First-principles data

Task: estimate the r2SCAN+rVV10 result for the etch step (*O)2SiF2 + CF2(g) → (*O)SiF2-CF2-*O (CF2 inserting into the Si-O back bond) on α-quartz SiO2(0001) with 9.7 F per nm² (1.44 nm² cell) (remark: one edge is a state of the slab's back).
Answer: E_HOMO − E_vac of the slab before reaction -9.36 eV and LUMO level of the slab before the etch step (E_vac = 0) -2.79 eV

Q: What does r2SCAN+rVV10 give for the etch step (*Si)3Si• + CHF3(g) → (*Si)3SiF + CHF2(g) (the dangling bond taking F from CHF3) on H/Si(111) at a coverage of one H on every top-layer Si atom (computational cell spanning 1.15 nm² in the surface plane) (remark: its k-points omit Γ, so the gap may be too wide)?
A: The E_HOMO − E_vac of the slab before reaction is -5.06 eV, the LUMO level of the slab before the etch step (E_vac = 0) is -3.95 eV and the vacuum-referenced energy of the slab's highest occupied state after reaction and desorption of any volatile product is -5.25 eV.